Formula; Symmetry; Case; Method; Remark; Result
ordered GaP₀.₅Sb₀.₅; #115; -; PBE+D3(BJ); -; bulk modulus B 62 GPa
K₂GeAs₂; #72; -; r2SCAN; without LO-TO splitting; highest phonon wavenumber at q = 0 (without LO–TO splitting) 272 cm-1
PdPbBi; #107; +0.5% biaxial strain in the (001) plane; PBE+D3(BJ); -; ε⊥ (normal to the (001) plane) -0.490 %
MnFeCoSn; #216; -1.5% uniaxial strain along [110]; PET-OMat-S (machine-learned potential); -; volume 13.2 Å3/atom